Within r²SCAN, Ta2NbVC3 in Cm is found to have an average distance from the Nb site to its 4 nearest neighbors of 2.181 angstrom.
La2Nb2C3 in C2/m was studied in r²SCAN, where its average distance from the Nb site to its 4 nearest neighbors equals 2.163 angstrom.